Computed values

Calculations on P4/nmm HfSiS(001) on R-3 ZnTiO3(10-14) with r2SCAN+rVV10 with HSE06 band edges (remark: this method failed a lab check: a barrier's change between two metals on one substrate) yield a Schottky barrier height for electrons of 0.980 eV and a Schottky barrier height for holes of 3.78 eV.
With r2SCAN+rVV10 with HSE06 band edges, we obtain for R3m NiS(02-21) on F-43m InP(110) (remark: this method failed a lab check: a barrier's change between two metals on one substrate) a Schottky barrier height for electrons of 0.612 eV and a Schottky barrier height for holes of 0.770 eV.
With r2SCAN+rVV10 with HSE06 band edges, we obtain for hexagonal NiAs(10-10) deposited on cubic CaS(100) (remark: this method failed a lab check: a barrier's change between two metals on one substrate) a Schottky barrier height for electrons of 2.09 eV and a Schottky barrier height for holes of 1.31 eV.
With r2SCAN+rVV10 with HSE06 band edges, we obtain for P4/nmm TaMoN(001) on F-43m CdS(110), fit 2 (remark: this method failed a lab check: a barrier's change between two metals on one substrate) a Schottky barrier height for electrons of -0.130 eV and a Schottky barrier height for holes of 2.24 eV.
With r2SCAN+rVV10 with HSE06 band edges, we obtain for Pt(001) deposited on GeO2(100) (rutile structure) a Schottky barrier height for electrons of 0.0305 eV.
Calculations on bcc Ta(110) deposited on orthorhombic AgCu2PS4(110) with r2SCAN+rVV10 with HSE06 band edges (remark: this method failed a lab check: a barrier's change between two metals on one substrate) yield a Schottky barrier height for electrons of 1.81 eV and a Schottky barrier height for holes of 0.685 eV.
With r2SCAN+rVV10 with HSE06 band edges, we obtain for rutile IrO2(100) deposited on cubic CdSe(110) (remark: this method failed a lab check: a barrier's change between two metals on one substrate) a Schottky barrier height for electrons of 0.180 eV and a Schottky barrier height for holes of 1.21 eV.
Calculations on fcc Au(110) deposited on hexagonal InN(11-20) with r2SCAN+rVV10 with HSE06 band edges (remark: this method failed a lab check: a barrier's change between two metals on one substrate) yield a Schottky barrier height for electrons of -0.510 eV and a Schottky barrier height for holes of 1.19 eV.
With r2SCAN+rVV10 with HSE06 band edges, we obtain for Im-3m Ta(110) on Fd-3m Si(110) (remark: this method failed a lab check: a barrier's change between two metals on one substrate) a Schottky barrier height for electrons of 0.564 eV and a Schottky barrier height for holes of 0.552 eV. Experimentally, Ta on Si has a Schottky barrier for electrons of 0.59 eV (n-type, approximate typical value, thin silicide layer forms at interface).
With r2SCAN+rVV10 with HSE06 band edges, we obtain for fcc Cu(111) deposited on triclinic Ca2V2O7(001) (remark: this method failed a lab check: a barrier's change between two metals on one substrate) a Schottky barrier height for electrons of 0.800 eV and a Schottky barrier height for holes of 3.71 eV.
Calculations on fcc Au(111) deposited on cubic BeS(110) with r2SCAN+rVV10 with HSE06 band edges (remark: this method failed a lab check: a barrier's change between two metals on one substrate) yield a Schottky barrier height for electrons of 1.69 eV and a Schottky barrier height for holes of 2.39 eV.
Calculations on an Yb3Ge5 contact on ZnS(001) with r2SCAN with HSE06 band edges (remark: this method failed a lab check: a barrier's change between two contacts on one III–V crystal; this method failed a lab check: a barrier's change between two nitrides or other such compounds on Si or Ge) yield a Schottky barrier height for electrons of 0.525 eV and a Schottky barrier height for holes of 2.83 eV.
With r2SCAN+rVV10 with HSE06 band edges, we obtain for ML SnSe2 in contact with In(101) (remark: this method failed a lab check: a barrier's change between two contacts, against spectra) a Schottky barrier height for electrons of 0.0416 eV and a Schottky barrier height for holes of 1.39 eV.
With r2SCAN+rVV10 with HSE06 band edges, we obtain for Pm-3m TmMg(100) on Pnma La2TiO5(010) (remark: this method failed a lab check: a barrier's change between two metals on one substrate; 4f levels left out) a Schottky barrier height for electrons of 0.573 eV and a Schottky barrier height for holes of 4.52 eV.
Calculations on Fm-3m YB12(111) on R-3c Al2O3(01-12) with r2SCAN+rVV10 with HSE06 band edges (remark: this method failed a lab check: a barrier's change between two metals on one substrate) yield a Schottky barrier height for electrons of 3.38 eV and a Schottky barrier height for holes of 4.82 eV.
With r2SCAN+rVV10 with HSE06 band edges, we obtain for MoSi2-type TaNi2(110) deposited on cubic AlP(110) (remark: this method failed a lab check: a barrier's change between two metals on one substrate) a Schottky barrier height for electrons of 0.694 eV and a Schottky barrier height for holes of 1.57 eV.